Calculated properties

PBEsol predicts that MgGaScO₄ (No. 74) has a volumetric mass density of 4.308 g/cm³, a nearest-neighbor distance averaged over all atoms of 2.007 Å, a length of lattice vector a of 5.996 Å, a unit-cell parameter b of 6.124 Å, a lattice parameter c of 8.524 Å and an average nearest-neighbor distance at the 6-coordinate Sc site of 2.092 Å.
PBE predicts that CuSiO₃ (No. 72) has a volumetric mass density of 3.855 g/cm³, a nearest-neighbor distance averaged over all atoms of 1.702 Å, a length of lattice vector a of 8.493 Å, a unit-cell parameter b of 10.18 Å, a lattice parameter c of 5.568 Å and an average nearest-neighbor distance at the 4-coordinate Cu site of 1.938 Å.
PBEsol predicts that ZrNbO₄ (No. 166) has a volumetric mass density of 6.604 g/cm³, a nearest-neighbor distance averaged over all atoms of 2.141 Å, a length of lattice vector a of 3.546 Å, a lattice parameter c of 17.19 Å and an average nearest-neighbor distance at the 8-coordinate Nb site of 2.144 Å.
PBEsol gives Pb2SnTiS6 (Amm2) (at 2 GPa) a volumetric mass density of 5.622 g/cm³, a nearest-neighbor distance averaged over all atoms of 2.404 Å, a distance from titanium to the closest atom in its first coordination shell of 2.238 Å, a maximum first-shell bond length around titanium of 2.366 Å and a relative change in volume ΔV/V_0 of -16.07 %.
r2SCAN predicts that Ba2FeNbO6 (P4/mmm) (started as Amm2) has a volumetric mass density of 6.412 g/cm³, a nearest-neighbor distance averaged over all atoms of 2.150 Å, a length of lattice vector a of 4.033 Å, a lattice parameter c of 8.268 Å and a shortest Fe nearest-neighbor distance of 2.017 Å.
PBEsol gives Hf₂Si₆C₇Ge (No. 156) a volumetric mass density of 5.634 g/cm³, a nearest-neighbor distance averaged over all atoms of 1.950 Å, a length of lattice vector a of 3.200 Å, a lattice parameter c of 22.68 Å and a Hf-site bond distance averaged over the first neighbor shell of 2.082 Å.
r2SCAN gives SrCaNbZrO6 (F-43m) a volumetric mass density of 5.005 g/cm³, a nearest-neighbor distance averaged over all atoms of 2.184 Å, a length of lattice vector a of 8.149 Å and an average nearest-neighbor distance at the 6-coordinate Nb site of 2.001 Å.
PBEsol gives K3Ta2NbSe9 (P4/mmm) a volumetric mass density of 5.518 g/cm³, a nearest-neighbor distance averaged over all atoms of 2.729 Å, a length of lattice vector a of 5.048 Å, a lattice parameter c of 15.15 Å and an average nearest-neighbor distance at the 2-coordinate Se site of 2.524 Å.
PBE gives AgCuIn (No. 156) a volumetric mass density of 8.968 g/cm³, a nearest-neighbor distance averaged over all atoms of 2.754 Å, a length of lattice vector a of 4.562 Å, a lattice parameter c of 2.941 Å and an average nearest-neighbor distance at the 11-coordinate Ag site of 2.956 Å.
PBEsol predicts that ordered In₀.₅Al₀.₅P (No. 156) has a volumetric mass density of 3.710 g/cm³, a nearest-neighbor distance averaged over all atoms of 2.412 Å, a length of lattice vector a of 3.999 Å, a lattice parameter c of 6.586 Å and an average nearest-neighbor distance at the 4-coordinate In site of 2.511 Å.
PBE predicts that theta-TaN has a volumetric mass density of 14.79 g/cm³, a nearest-neighbor distance averaged over all atoms of 2.238 Å, a length of lattice vector a of 2.952 Å, a lattice parameter c of 2.900 Å and an average nearest-neighbor distance at the 6-coordinate Ta site of 2.238 Å. When TaN (P-6m2) is measured, a = 2.933, c = 2.864 Å (WC type, formed under pressure). When TaN (phase not stated) is measured, the density is 14.4 g/cm³.
r2SCAN predicts that Ta₃WC₄ (No. 2) (C2/m atomic arrangement with 42% mixed pairs) has a volumetric mass density of 14.66 g/cm³ and a nearest-neighbor distance averaged over all atoms of 2.201 Å.